* Ti8In (I4/mmm, #139): PET-MAD-S 1.6 (machine-learned potential) bulk modulus 100 GPa
* Sc2W2C3 (C2/m, #12): PBEsol bulk modulus 177 GPa
* Ni2In-type Zr2Al: PBEsol bulk modulus 110 GPa
* TiPdIn (P-62m, #189): MACE-MPA-0 (machine-learned potential) bulk modulus 112 GPa
* LaScZnIn (P42/mmc): PBEsol bulk modulus 58 GPa
* Ta4PtNi (P4/mcc, #124): PET-OMat-S (machine-learned potential) bulk modulus 219 GPa
* spinel MgGa2O4 (Fd-3m): PBEsol bulk modulus 176 GPa; vs expt.: bulk modulus = 192 GPa (spinel, derived from measured elastic constants)
* CaV3O8 (C2/m, #12): PBEsol bulk modulus 70 GPa
* BaBi2As (C2/m, #12): MACE-MPA-0 (machine-learned potential) bulk modulus 29 GPa
* Ta3IrRh2 (P4/mmm, #123): PBEsol bulk modulus 273 GPa
* ZrBrCl (P21/m): rVV10 bulk modulus 33 GPa
* Ca2IrRhSi2 (P21/m, #11): MACE-MPA-0 (machine-learned potential) bulk modulus 80 GPa
* Y3MnAl3Si2 (P-62m, #189): MACE-MPA-0 (machine-learned potential) (remark: not the ground state) bulk modulus 83 GPa
* Pd6NiAl2 (Fmmm): PBEsol bulk modulus 189 GPa
* ordered Ba0.5Sr0.5O (P4/mmm, #123): r2SCAN bulk modulus 83 GPa
* Rh2Au3Zn4 (P-3m1, #164): PET-OMat-S (machine-learned potential) bulk modulus 137 GPa
* YIr3Al2 (P6/mmm, #191): HSE06 bulk modulus 191 GPa
* AlPTe2Se2 (P1, #1): MACE-MPA-0 (machine-learned potential) bulk modulus 18 GPa
* NiAgRuCu2Al5 (Cm, #8): PET-OMat-S (machine-learned potential) bulk modulus 119 GPa
* Sc4Hf4BiAs3 (I4mm, #107): PET-OMAD-S (machine-learned potential) bulk modulus 97 GPa
* Ta3W3Mo (R3m, #160): MACE-MPA-0 (machine-learned potential) bulk modulus 306 GPa
* Na3TlI4 (Cmmm, #65): PBEsol bulk modulus 17 GPa
* Fe2Co2Ni3Au5 (Cm, #8): MACE-MPA-0 (machine-learned potential) bulk modulus 154 GPa
* Sc3ZnN (Cmcm, #63): PBEsol bulk modulus 97 GPa
* ordered Sn0.5Si0.5O2 (C2221, #20): PBEsol bulk modulus 10 GPa
* Ba3LaMg10Si6 (I4mm, #107): MACE-MPA-0 (machine-learned potential) bulk modulus 45 GPa
* NaBH3 (P-1, #2): PBEsol bulk modulus 24 GPa
* ordered Li4Zn0.5Cd0.5N2 (P2/m, #10): PBEsol bulk modulus 68 GPa
* TlHgInBr3Cl3 (P1, #1): r2SCAN bulk modulus 14 GPa
* Y4Zn3Sn (R-3m, #166): PBEsol bulk modulus 68 GPa
* Ti3Pt2NiGe3 (P3m1, #156): PET-OMat-S (machine-learned potential) bulk modulus 146 GPa
* Sc2ZrAlSi (P4/mmm, #123): PBEsol bulk modulus 76 GPa